Calculated properties

HSE06 on r2SCAN geometries run on a-InGaZnO4 at a low density of 5.24 g/cm³, Ga atom (neighbours O at 1.84, 1.85, 1.90 and 1.91 Å; nearest metal Zn at 3.07 Å; 2.88 Å from the defect) at interstitial H (charge +1; as a hydroxyl; nearest metals In at 2.4 Å, In at 2.6 Å, Ga at 2.9 Å, Ga at 3.0 Å and Zn at 3.2 Å) (remark: such values missed their lab check; a learned potential made the glass) finished: quadrupole coupling C_Q of ⁷¹Ga = 29.3 MHz, field-gradient asymmetry η = 0.27